DFT-LDA predicts that a 2D sheet of tetradymite-type Sb2SeTe2 (R-3m, no. 166) (1 ML) has an EA of 4.30 eV. GGA-PBEsol predicts that the (11-20) surface of CuInO2 (P3m1) (3.5 Å film) has an EA of 4.34 eV. MS2 gives the (110) surface of SnGe (F-43m) (10.8 Å film, hydrogen-capped) an EA of 3.85 eV. GGA-PBEsol gives the (100) surface of Mg2SnSiN4 (I-4) (9.4 Å film) an EA of 5.07 eV. GGA-PBE predicts that a (11-20) film of CdHgTe2 (about 7 Å thick ({110} on the underlying cubic axes)) has an EA of 4.11 eV. Measurements on SnO2 (P42/mnm) find an electron affinity of 4.9 eV. HSE06@PBE gives the (0001) surface of SnO2 (P3221) (8.4 Å film) an EA of 5.28 eV. In the lab, TiO2 (phase not stated) shows an electron affinity of 3.9 eV. GGA-PBEsol gives the (001) surface of TiO2(B) (C2/m) (12.5 Å film) an EA of 4.43 eV. PBE+D3(BJ) gives a sheet of SnPtSe4 (C2/m) (2 layers) an EA of 4.78 eV. HSE predicts that the (001) facet of Pb3S2Se (Immm, no. 71) (12.7-Å-thick slab) has an EA of 3.32 eV. AM05 predicts that the (001) surface of SnGeO4 (P-421m) (6.1 Å film) has an EA of 6.42 eV. PBE0@PBE gives the (110) facet of zinc-blende SiC (H-terminated 12.3 Å slab) an EA of 2.68 eV. r²SCAN predicts that the (010) facet of ZrHfO4 (Pmmn, no. 59) (5.3-Å-thick slab) has an EA of 1.93 eV. RPBE+D3 predicts that a 2D sheet of Sb4SeTe5 (P2/m, no. 10) (1 ML) has an EA of 3.93 eV. PBE+D3(BJ) gives a sheet of 6H-CdI2 (P-3m1) (4 layers) an EA of 4.04 eV. r2SCAN+rVV10 gives the (010) facet of In3AlGaP5 (Cm, no. 8) (6.0-Å-thick slab) an EA of 4.71 eV. GGA-PBE predicts that the (110) facet of GeSiO4 (I4_1md, no. 109) (8.6-Å-thick slab) has an EA of 5.42 eV. PBE+D3(BJ) gives the (110) facet of Li2O (Fm-3m, no. 225) (4.9-Å-thick slab) an EA of 1.49 eV. HSE gives a 2D sheet of Ga6TeSe2S3 (remark: doubtful) an EA of 3.49 eV. In the lab, CdS (P63mc) shows an electron affinity of 4.5 eV. HSE06@PBE predicts that the (10-10) facet of hexagonal CdS (10.9-Å-thick slab) has an EA of 4.34 eV. revPBE+D3(BJ) gives the (11-20) facet of CuPt-ordered GaAlAs2 (R3m, no. 160) (8.0-Å-thick slab) an EA of 3.86 eV. r²SCAN gives the (010) facet of GaAl4AsSb4 (P1, no. 1) (4.3-Å-thick slab) an EA of 3.67 eV. When SnO (P4/nmm) is measured, the electron affinity is 3.8 eV (printed film about 4 nm thick, UPS). optB88-vdW gives a 2D sheet of alpha-SnO (3-layer-thick film) an EA of 3.43 eV. GGA-PBEsol gives the (010) surface of Li2PdO2 (Immm) (5.7 Å film) an EA of 3.28 eV. r2SCAN+rVV10 predicts that a 2D sheet of Al2TeSe (R3m, no. 160) (3-layer-thick film) (remark: doubtful) has an EA of 3.77 eV. DFT-LDA gives a neutral Se vacancy in a sheet of GaSe (32-atom cell) an EA of 4.03 eV. SCAN predicts that a 2D sheet of Ga2TeS (remark: doubtful) has an EA of 3.64 eV. r²SCAN predicts that the (100) facet of Pb3STe2 (I4/mmm, no. 139) (4.5-Å-thick slab) has an EA of 3.53 eV. r2SCAN+rVV10 predicts that the (100) surface of Ga2S2Te (I41md) (14.5 Å film) has an EA of 3.57 eV. When SiO2 (amorphous) is measured, the electron affinity is 0.9 eV (298 K). r²SCAN predicts that the (0001) facet of low quartz (SiO2) (9.1-Å-thick slab) has an EA of 4.41 eV. GGA-PBE gives a 2D sheet of AlBP2 an EA of 3.58 eV. RPBE gives the (11-20) surface of CSi3 (P3m1) (6.8 Å film) an EA of 4.42 eV. DFT-LDA predicts that a 2D sheet of BiAsSeTe2 (remark: doubtful) has an EA of 4.90 eV.